* monoclinic (P21/c) ZrO2 with Sc on 6.25% of the cation sites and compensating vacancies on 1.56% of the O sites, clamped to the polar phase's (001) plane at +3% biaxial strain, in its own lowest orientation, one quasi-random Zr30Sc2O63 cell: r2SCAN (remark: not checked against measurements) relative energy with respect to the ferroelectric Pca2_1 film -110.0 meV per formula unit
* Si(100)-(2×1), with one H on each dimer atom, etch step (*O)(*Si)(*SiH)SiF + HF(g) + H2O(g) → (*O)(*SiH)SiF2 + *SiH + H2O(g) (HF breaking the Si-Si back bond, with H2O as the proton's relay; O inserted in one of its back bonds), 1.18 nm² cell: HSE06-D3(BJ)//r2SCAN+rVV10 (remark: r2SCAN+rVV10 missed its lab check on barriers; a higher saddle may lie on the way; the saddle covers only a later part of the step) forward barrier from the adsorbed state 1.05 eV, ETS (relative to separated reactants) 0.23 eV
* CH2CN* + O* → CHCN* + OH* step on the (0001) surface of Co: rev-vdW-DF2 C–H distance in the transition state, breaking bond 1.47 Å, H-O separation at the saddle point for the nascent bond 1.24 Å, ν‡ (magnitude of the imaginary frequency, fixed slab) 1478 1/cm, total net Bader charge of the adsorbed species in the TS geometry -1.65 e, ZPE difference between transition state and initial state -0.15 eV
* amorphous SiO2 with 4.1 OH per 100 Å² of surface, reaction O-H* + Hf(MeCp)2Me(OMe) → O-Hf(MeCp)2(OMe)* + CH4 (Hf(MeCp)2Me(OMe) = methoxo(methyl)bis(methylcyclopentadienyl)hafnium) at a full inhibitor layer of bis(dimethylamino)dimethylsilane (bound by SiMe2(NMe2)2 + H* → SiC4H12N* + C2H7N; 2.1 per nm²), less one molecule per cell,, cell footprint 1.45 nm², gas pressure set to 10 Pa: transition-state theory on optB88-vdW//r2SCAN+rVV10 (remark: not checked against measurements; one patch of a glass that a learned potential made; the reference layer relaxed to a lower form; the slab has a lower form; with estimated vibrations) log10 k_fwd (k_fwd in s⁻¹, adsorbed reactant) at 250 °C 0.9
* orthorhombic YPdZn in Pnma, #62, r2SCAN-relaxed structure, b < a < c: HSE06 + Boltzmann transport with a constant mean free path (remark: the same calculation in r2SCAN missed its lab check; so anisotropic that a polycrystal's value can lie far from the mean) apparent carrier conc. n_Hall at 295 K (from magnitude of avg. RH) 2.82 ×10²² cm⁻³, Hall mobility μH at 295 K per nanometer of mean free path 1.37 cm² V⁻¹ s⁻¹
* gas-phase reaction e + SiF2(OSiH3) → SiF2 + SiH3O⁺ + 2e with rearrangement of the cation: PBE0-D3(BJ)//ωB97X-D3(BJ) (remark: not checked against measurements) reaction threshold energy from thermochemistry at 0 K 9.92 eV
* H3PO4-mediated aqueous Si–N bond hydrolysis in the Si(OSiH3)2(NH2)-NHSiH3 cluster model of SiO_xN_y, microsolvated by 3 extra waters, 1 mol/L etchant, associative route: LC-ωPBE-D3(BJ)/SMD//B3LYP-D4 (remark: this method missed its lab check; the change with temperature is unreliable; probably overstates the barrier, as another protonated group would leave first; ωB97M-V's Si-N barriers are far below those from measured etch rates) log10 of the Eyring rate constant per bond (s⁻¹) at 80 °C and 1 M etchant 7.1, log10 of the Eyring rate constant per bond (s⁻¹) at 160 °C and 1 M etchant 7.7
* elementary step NHN* + * → NH* + N* on Ru(10-15): rev-vdW-DF2 nitrogen–nitrogen distance in the transition structure (bond being broken) 1.78 Å, ν‡ (magnitude of the imaginary frequency, fixed slab) 511 1/cm, total net Bader charge of the adsorbed species in the TS geometry -1.14 e, ZPE difference between transition state and initial state -0.06 eV
* thermal ALD of RuAl on Al-terminated RuAl(100) from Ru(chd)(CO)3, then AlH(CH3)2, doses: 10 Pa for 2 s then 100 Pa for 10 s, with 5 s purges, chd: 1,3-cyclohexadiene: a mean-field microkinetic model on rev-vdW-DF2 (worse than guessing on published processes) (remark: this model missed its lab check; growth from the precursor alone may be false; the model has no sink for the precursor's carbon, so any that stays limits growth; some by-products' volatility is assumed; unlimited, CVD-like growth from an endless supply of gas, off the film's composition, with solid Al2O3 favoured; the co-reactant alone keeps depositing its own metal) net Al atom uptake per ALD cycle at 400 °C 1800 atoms/nm², net Ru atom uptake per ALD cycle at 400 °C 0.16 atoms/nm²
* aqueous oxidation of the Si-Si bond of SiH2-SiH2 in the ring SiH2(SiH2)5 (a cluster model of amorphous silicon) by HO2⁻, explicit solvation by 3 extra waters, 1 molar etchant, oxidation in more than one elementary step: r2SCAN-D4/SMD//B3LYP-D4 (remark: this method missed its lab check) relative Gibbs energy of the pre-reactive complex (25 °C, separated reactants as zero) 27.1 kJ/mol, relative Gibbs energy of TS1 (Si-O formation, 25 °C, separated reactants taken as zero) 34.0 kJ/mol, free energy of the adduct intermediate relative to the isolated reactants at 25 °C 14.0 kJ/mol, ΔG‡ of TS2 for Si–O formation with Si–Si cleavage, O–O cleavage and H transfer at 25 °C, measured from the separated reactants 20.4 kJ/mol, ΔGPC relative to isolated reactants (T = 25 °C) -474.1 kJ/mol
* gas-phase dissociation SiMe2(CF3) → SiMe2 + CF3: B2GP-PLYP-D3(BJ)//ωB97X-D3(BJ) (remark: not checked against measurements) bond cleavage energy at 0 K 2.70 eV
* the gas-phase dissociation COBr → CO + Br: ωB97M-V//ωB97X-D3(BJ) (remark: not checked against measurements) bond cleavage energy at 0 K -0.15 eV